Computed values

WO3 (space group P4/nmm) was studied in HSE06+SOC, where its intrinsic conductivity per unit relaxation time (σ/τ) at T = 900 K equals 0.00059 ×10¹⁸ per Ω m s.